Simulation summary

We ran DFT-HSE06 on Sc3GaInN5 (space group Imm2) and found that its mean nearest-neighbour (NN) distance of gallium for a coordination number of 6 is 2.192 angstrom.
We ran DFT-HSE06 on MgAlGaO4 (magnesium aluminum gallium oxide) (space group Imma) and found that its mean nearest-neighbour (NN) distance of gallium for a coordination number of 6 is 1.984 angstrom.
When Y6AlGaSe4 (space group C2/m) is calculated with DFT-r2SCAN, the mean nearest-neighbour (NN) distance of gallium for a coordination number of 6 is 2.900 angstrom and the mean nearest-neighbour (NN) distance of aluminum for a coordination number of 6 is 2.941 angstrom.
We ran DFT-r2SCAN on gallium antimonate (GaSbO4) (space group P2/c) and found that its mean nearest-neighbour (NN) distance of gallium for a coordination number of 6 is 1.982 angstrom.